Simulation summary

Formula, Symmetry, System, Method, Result
SiO2, Fd-3m, -, Tersoff (force field), lowest optical-branch frequency at the BZ center (negative for an imaginary mode) -265.3 cm⁻¹
wurtzite SiGe, P63mc, -, GFN1-xTB (tight binding), calculated direct band gap 1.049 eV
In3Al3N2As4, P3m1, -, MACE-MPA-0 (machine-learned potential), mean atomic volume 21.5 Å^3/atom
Ga4Se3S, P3m1, -, HSE06@PBE, calculated direct band gap 1.682 eV
Ag2CuSn, Pm, -, SevenNet-0 (machine-learned potential), mean atomic volume 17.8 Å^3/atom
KH2PO3Te, Cm, +1.2% uniaxial strain along [010], PBEsol, "total energy per atom referenced to zero strain 0.271 meV per atom; uniaxial stress (+ tensile, − compressive) 0.564 GPa"
HfTi3O8, Fmm2, at 3 GPa, PBEsol, mean atomic volume 25.4 Å^3/atom
WTa3SeTe7, Pm, -, rev-vdW-DF2, electronic DOS in a window of about ±0.4 eV centered on the Fermi energy 0.515 states/eV per atom
TaNb2P3, I4/mmm, -, PET-MAD-S 1.6 (machine-learned potential), formation energy per atom -0.63 eV/atom
Co2PdNi, R-3m, -3% biaxial strain in the (0001) plane, PBEsol, mean atomic volume 11.2 Å^3/atom
CsRbAgInCl6, F-43m, -, PBEsol, calculated E_gap 0.77 eV
VO4, C2/c, -, r2SCAN+D3(BJ), calculated E_gap 1.53 eV